First-principles data

Formula, Space group, Case, Method, Remark, Highest Γ-point phonon frequency [1/cm]
HfZrMoPt, P4mm, -, DFT-PBEsol, without LO-TO splitting, 223
Sn8Si7C, No. 160, -, PET-OMAD-S (machine-learned potential), without LO-TO splitting, 542
MgScSe2, P4/mmm, -, DFT-PBEsol, without LO-TO splitting, 241
RhPb2, No. 140, -, HISS, without LO-TO splitting, 184
Cd3SeTe2, No. 115, -, DFT-PBEsol, without LO-TO splitting, 177
RbLi2ScAs2, No. 164, -, DFT-PBEsol, without LO-TO splitting, 461
La6MoO12, No. 148, "(10-10) plane strained biaxially by +1.5%, remaining dimensions unchanged", DFT-r2SCAN, without LO-TO splitting, 702
MgZr4Zn, No. 123, -, SevenNet-l3i5 (machine-learned potential), without LO-TO splitting, 215
GaAl2B2N5, No. 44, -, PET-OMAD-S (machine-learned potential), without LO-TO splitting, 1028
ScZr2MgN, P4/mmm, on the lattice of ScZr2ZnN, DFT-r2SCAN, without LO-TO splitting, 590
Sn2PtS3Se3, No. 8, (001) in-plane biaxial strain of +1%, rVV10, without LO-TO splitting, 296
LuAg2GaS4, No. 82, -, DFT-r2SCAN, without LO-TO splitting, 350
In3Al4P4Sb3, R3m, -, PET-OMat-S (machine-learned potential), without LO-TO splitting, 401
SrYCuS3, Cmcm, -, DFT-PBEsol, without LO-TO splitting, 304
TiIrPtAu, Pmmm, on the lattice of TiIrPtNi, DFT-PBEsol, without LO-TO splitting, 275
MoWSi2C4, No. 156, -, DFT-PBEsol, without LO-TO splitting, 816
NaLi2AcP2, No. 164, (0001) in-plane biaxial strain of -4.5%, DFT-r2SCAN, without LO-TO splitting, 431
Ga3InP3Sb, No. 38, -, GFN1-xTB (tight binding), without LO-TO splitting, 332
SnGeO2, P4mm, -3% biaxial strain in the (001) plane, rVV10, without LO-TO splitting, 495
ZnPt2In, No. 25, -, PET-OMat-S (machine-learned potential), without LO-TO splitting, 182
Ti2Cr, No. 63, (001) in-plane biaxial strain of -0.5%, DFT-r2SCAN, without LO-TO splitting, 284
B2 RhIn, -, (110) in-plane biaxial strain of -1.6%, PET-OMat-S (machine-learned potential), without LO-TO splitting, 188
ZrSi3C4, No. 38, -, DFT-PBEsol, without LO-TO splitting, 826
Ga2Te5, No. 87, "under uniaxial strain of +2.4% in the [001] direction, other dimensions fixed", DFT-r2SCAN, without LO-TO splitting, 228
Tl2Ga2S3Te, No. 156, at 1.5 gigapascals, r2SCAN+D3(BJ), without LO-TO splitting, 286
CsCu3S2, No. 164, -, DFT-PBEsol, without LO-TO splitting, 437
TaPt2SSe5, No. 156, (0001) in-plane biaxial strain of -0.8%, rVV10, without LO-TO splitting, 303
Ta5W, No. 123, -, DFT-HSE06, without LO-TO splitting, 173
BaLaAuGa, No. 216, -, DFT-r2SCAN, without LO-TO splitting, 112
hexagonal delafossite ScCuO2, -, +2% uniaxial strain parallel to [0001], DFT-r2SCAN, without LO-TO splitting, 714
L12 CrPd3, -, -, DFT-HSE06, not the ground state; without LO-TO splitting, 205
Au3PS4, No. 215, -, DFT-PBEsol, without LO-TO splitting, 402